First-principles data

MS-B86bl run on Ti3SnO8 (Immm) finished: V/N = 11 Å³ per atom
LAK run on KCdSbBr5Cl (P1) (remark: doubtful: it includes the strain energy of another functional's geometry) finished: ΔH_mix relative to KCdSbCl6 (P312) and KCdSbBr6 (P312) = -0.497 meV/atom
PBEsol run on Li2CaSi (F-43m) finished: G_VRH = 17.29 GPa, aggregate Young's modulus Y (VRH) = 44.88 GPa, c11 = 53.41 GPa, c12 = 28.69 GPa, c44 = 21.66 GPa
EAM (force field) run on TaMo5 (Cmmm), ε_biax = -1% in the (001) plane finished: lowest zone-center optical phonon frequency (negative if imaginary) = 139.9 1/cm